{"formula": "Ni8P", "sg": "I4/mmm", "xc": "r²SCAN", "remark": "metallic, and in good metals electrons carry most of the heat", "Pugh ratio (K/G)": 2.55, "longitudinal wave speed c_L [km/s]": 6.13, "transverse elastic wave velocity v_t [km/s]": 3.11, "Debye velocity [km/s]": 3.49, "T_D [K]": 475, "κ_L,min [W/mK]": 1.4}
{"formula": "monoclinic Ba3Rh2Sn4", "sg": "C2/m", "xc": "r²SCAN", "remark": "metallic, and in good metals electrons carry most of the heat", "Pugh ratio (K/G)": 2.20, "longitudinal wave speed c_L [km/s]": 3.25, "transverse elastic wave velocity v_t [km/s]": 1.73, "Debye velocity [km/s]": 1.93, "T_D [K]": 185, "κ_L,min [W/mK]": 0.39}
{"formula": "PbFCl-type BrFSr", "xc": "r²SCAN", "Pugh ratio (K/G)": 1.84, "longitudinal wave speed c_L [km/s]": 3.94, "transverse elastic wave velocity v_t [km/s]": 2.21, "Debye velocity [km/s]": 2.46, "T_D [K]": 261, "κ_L,min [W/mK]": 0.59}
{"formula": "monoclinic GaPTe2Y4", "sg": "P2/m", "xc": "r2SCAN+rVV10", "remark": "metallic, and in good metals electrons carry most of the heat", "Pugh ratio (K/G)": 1.63, "longitudinal wave speed c_L [km/s]": 4.74, "transverse elastic wave velocity v_t [km/s]": 2.75, "Debye velocity [km/s]": 3.06, "T_D [K]": 305, "κ_L,min [W/mK]": 0.64}
{"formula": "monoclinic GaMn8Ti3", "sg": "Cm", "xc": "r²SCAN", "remark": "metallic, and in good metals electrons carry most of the heat", "Pugh ratio (K/G)": 0.95, "longitudinal wave speed c_L [km/s]": 5.18, "transverse elastic wave velocity v_t [km/s]": 3.43, "Debye velocity [km/s]": 3.75, "T_D [K]": 462, "κ_L,min [W/mK]": 1.1}
{"formula": "monoclinic Ag3AlF6", "sg": "P21/c", "xc": "r²SCAN", "Pugh ratio (K/G)": 8.18, "longitudinal wave speed c_L [km/s]": 3.68, "transverse elastic wave velocity v_t [km/s]": 1.19, "Debye velocity [km/s]": 1.36, "T_D [K]": 171, "κ_L,min [W/mK]": 0.60}
{"formula": "tetragonal Ba2Mn2S5", "sg": "P4/mmm", "xc": "r²SCAN", "remark": "metallic, and in good metals electrons carry most of the heat", "Pugh ratio (K/G)": 2.90, "longitudinal wave speed c_L [km/s]": 4.34, "transverse elastic wave velocity v_t [km/s]": 2.11, "Debye velocity [km/s]": 2.37, "T_D [K]": 244, "κ_L,min [W/mK]": 0.57}
{"formula": "rhombohedral As2LaY", "sg": "R-3m", "xc": "r2SCAN+rVV10", "remark": "metallic, and in good metals electrons carry most of the heat", "Pugh ratio (K/G)": 1.54, "longitudinal wave speed c_L [km/s]": 4.97, "transverse elastic wave velocity v_t [km/s]": 2.93, "Debye velocity [km/s]": 3.24, "T_D [K]": 322, "κ_L,min [W/mK]": 0.67}
{"formula": "orthorhombic GaMg5Sc6", "sg": "Cmmm", "xc": "r²SCAN", "remark": "metallic, and in good metals electrons carry most of the heat", "Pugh ratio (K/G)": 1.75, "longitudinal wave speed c_L [km/s]": 5.87, "transverse elastic wave velocity v_t [km/s]": 3.35, "Debye velocity [km/s]": 3.72, "T_D [K]": 393, "κ_L,min [W/mK]": 0.88}
{"formula": "monoclinic C14H13PS", "sg": "P21", "xc": "r2SCAN+rVV10", "Pugh ratio (K/G)": 2.06, "longitudinal wave speed c_L [km/s]": 3.50, "transverse elastic wave velocity v_t [km/s]": 1.90, "Debye velocity [km/s]": 2.12, "T_D [K]": 291, "κ_L,min [W/mK]": 0.87}
{"formula": "tetragonal Ca4LaS5", "sg": "I4/mmm", "xc": "r²SCAN", "remark": "metallic, and in good metals electrons carry most of the heat", "Pugh ratio (K/G)": 1.52, "longitudinal wave speed c_L [km/s]": 6.20, "transverse elastic wave velocity v_t [km/s]": 3.67, "Debye velocity [km/s]": 4.07, "T_D [K]": 421, "κ_L,min [W/mK]": 0.91}
{"formula": "monoclinic ordered SrSe0.25S0.75", "sg": "C2/m", "xc": "r2SCAN+rVV10", "Pugh ratio (K/G)": 1.51, "longitudinal wave speed c_L [km/s]": 5.02, "transverse elastic wave velocity v_t [km/s]": 2.98, "Debye velocity [km/s]": 3.30, "T_D [K]": 324, "κ_L,min [W/mK]": 0.66}
{"formula": "tetragonal BaCuSi3", "sg": "I4mm", "xc": "r²SCAN", "remark": "metallic, and in good metals electrons carry most of the heat", "Pugh ratio (K/G)": 1.36, "longitudinal wave speed c_L [km/s]": 5.37, "transverse elastic wave velocity v_t [km/s]": 3.27, "Debye velocity [km/s]": 3.62, "T_D [K]": 401, "κ_L,min [W/mK]": 0.92}
{"formula": "tetragonal CCuLa2Ru", "sg": "P4/mmm", "xc": "r²SCAN", "remark": "metallic, and in good metals electrons carry most of the heat", "Pugh ratio (K/G)": 2.64, "longitudinal wave speed c_L [km/s]": 4.56, "transverse elastic wave velocity v_t [km/s]": 2.29, "Debye velocity [km/s]": 2.56, "T_D [K]": 274, "κ_L,min [W/mK]": 0.65}
{"formula": "monoclinic Ba7Pd3Sr", "sg": "Cm", "xc": "r2SCAN+rVV10", "remark": "metallic, and in good metals electrons carry most of the heat", "Pugh ratio (K/G)": 2.33, "longitudinal wave speed c_L [km/s]": 2.17, "transverse elastic wave velocity v_t [km/s]": 1.13, "Debye velocity [km/s]": 1.27, "T_D [K]": 104, "κ_L,min [W/mK]": 0.19}
{"formula": "Mg2MnBr6", "sg": "P-31m", "xc": "r2SCAN+U+rVV10", "Pugh ratio (K/G)": 1.77, "longitudinal wave speed c_L [km/s]": 3.06, "transverse elastic wave velocity v_t [km/s]": 1.73, "Debye velocity [km/s]": 1.93, "T_D [K]": 192, "κ_L,min [W/mK]": 0.41}